crystal & symmetry & system & expt. & method & result \\
\hline
YNi2 & Fd-3m & - & - & r2SCAN & bulk modulus 129 GPa \\
Al1 Be1 Na3 O8 Si2 & P21212 & (011)-oriented surface & - & r2SCAN & surface energy 1.11 J/m² \\
Sc3ZnGa2 & P-3m1 & - & - & r2SCAN & shear modulus 47.2 GPa; Young's modulus 120 GPa \\
Ba3 N8 O6 P6 & P-3 & - & - & r2SCAN & energy of formation -1.80 eV per atom \\
Li2CaP2 & I4/mmm & - & - & LAK & calculated least direct gap 1.12 eV \\
Ca5Si3 & I4/mcm & (001) surface & - & r2SCAN & work function 3.90 eV \\
fluorite-type ScH2 & Fm-3m & - & formation enthalpy -200 kJ/mol, or -0.691 eV/atom & r2SCAN & energy of formation -0.75 eV per atom \\
B2 Pu1 Rh3 & P6/mmm & - & - & r2SCAN & energy of formation -0.70 eV per atom \\